PBEsol gives Co3Si (cobalt silicide) (Pmmn, no. 59) a DOS near E_F (about ±0.2 eV) of 1.209 states/eV per atom, a spin polarization ratio near the Fermi energy of -49.99 % and a maximum local spin moment of 1.018 μ_B.
HSE06 predicts that the (110) surface of Hf3Fe2Cu intermetallic (P4/mmm, no. 123) (4.4 Å film) (remark: doubtful) has a DOS near E_F (about ±0.2 eV) of 0.529 states/eV per atom.
PBEsol gives the (110) surface of BaSr4Ca8 (C2/m) (10.3 Å film) a DOS near E_F (about ±0.2 eV) of 1.453 states/eV per atom.
r2SCAN predicts that the (100) surface of ThCr2Si2-type SrCo2Si2 (I4/mmm) (3.9 Å film) has a DOS near E_F (about ±0.2 eV) of 1.068 states/eV per atom.
r2SCAN gives a film, in (110) orientation, of Ni4Zn intermetallic (about 12 Å thick ({210} on the underlying cubic axes)) a DOS near E_F (about ±0.2 eV) of 0.961 states/eV per atom, a spin polarization ratio near the Fermi energy of -64.99 % and a maximum local spin moment of 0.697 μ_B.
r2SCAN gives MgY4Te5 (magnesium yttrium telluride) (I4/m, no. 87) a DOS near E_F (about ±0.2 eV) of 0.560 states/eV per atom.
GAM gives the (11-20) surface of RuNi2Cu intermetallic (R3m, no. 160) (7.7 Å film) a DOS near E_F (about ±0.2 eV) of 1.309 states/eV per atom, a spin polarization ratio near the Fermi energy of -44.35 % and a maximum local spin moment of 1.602 μ_B.
r2SCAN gives the (0001) surface of Cu3In2 (P-3m1) (16.1 Å film) a DOS near E_F (about ±0.2 eV) of 0.341 states/eV per atom.
r2SCAN predicts that LaCuZnGa2 intermetallic (I-4m2, no. 119) has a DOS near E_F (about ±0.2 eV) of 0.378 states/eV per atom.
HISS gives V5Au intermetallic (Cmmm, no. 65) a DOS near E_F (about ±0.2 eV) of 0.549 states/eV per atom.
HSE06 predicts that the (110) surface of Ti3Sn intermetallic (Cmcm, no. 63) (15.0 Å film) has a DOS near E_F (about ±0.2 eV) of 0.659 states/eV per atom.
PBEsol gives the (100) surface of Ca2In3 intermetallic (Fdd2, no. 43) (8.1 Å film) a DOS near E_F (about ±0.2 eV) of 0.619 states/eV per atom.
optB88-vdW predicts that the (001) surface of Ru5AuGa6 intermetallic (Immm, no. 71) (12.7 Å film) has a DOS near E_F (about ±0.2 eV) of 0.713 states/eV per atom.
BEEF-vdW gives CoAl3 intermetallic (P6_3/mmc, no. 194) a DOS near E_F (about ±0.2 eV) of 0.207 states/eV per atom, a G_VRH of 65.49 GPa, an E_VRH of 167.7 GPa, an elastic stiffness c11 of 226.8 GPa, an elastic stiffness c12 of 130.5 GPa and an elastic stiffness c13 of 37.93 GPa.
PBEsol gives AsCuOTh (P4/nmm, no. 129) a DOS near E_F (about ±0.2 eV) of 0.054 states/eV per atom, a G_VRH of 72.92 GPa, an E_VRH of 186.3 GPa, an elastic stiffness c11 of 268.5 GPa, an elastic stiffness c12 of 82.41 GPa and an elastic stiffness c13 of 102.9 GPa.
HSE06 gives the (11-20) surface of C2Mo3N2Ta (P-6m2, no. 187) (5.8 Å film) a DOS near E_F (about ±0.2 eV) of 0.467 states/eV per atom.
r2SCAN predicts that a (11-20) film of LaAgPb (about 7 Å thick) has a DOS near E_F (about ±0.2 eV) of 0.458 states/eV per atom.
HSEsol predicts that the (10-11) surface of Ti2Ta intermetallic (P6/mmm, no. 191) (11.3 Å film) (remark: doubtful: the cells may differ in a second way, such as a distortion that only some of them made, so their differences needn't come from the stated change) has a DOS near E_F (about ±0.2 eV) of 1.124 states/eV per atom.
HSE06 predicts that the (10-10) surface of Ti5V7 intermetallic (P-3m1, no. 164) (12.9 Å film) has a DOS near E_F (about ±0.2 eV) of 0.992 states/eV per atom.
PBEsol gives the (100) surface of Hf6FeNi intermetallic (I4/mmm, no. 139) (8.9 Å film) a DOS near E_F (about ±0.2 eV) of 1.026 states/eV per atom.
r2SCAN gives a film, in (100) orientation, of MoCo2Pt intermetallic (about 7 Å thick, with Rh for the outermost Co) a DOS near E_F (about ±0.2 eV) of 0.869 states/eV per atom, a spin polarization ratio near the Fermi energy of -21.54 % and a maximum local spin moment of 1.781 μ_B.
SG4 predicts that Zr5Te4 (I4/m) has a DOS near E_F (about ±0.2 eV) of 0.634 states/eV per atom.
PBEsol predicts that the (001) surface of Ti3Ta2C4 (C2/m) (6.5 Å film) has a DOS near E_F (about ±0.2 eV) of 0.733 states/eV per atom.
vdW-DF3-opt2 predicts that Zr2Ti3Ni2 intermetallic (C2/m, no. 12) has a DOS near E_F (about ±0.2 eV) of 1.240 states/eV per atom.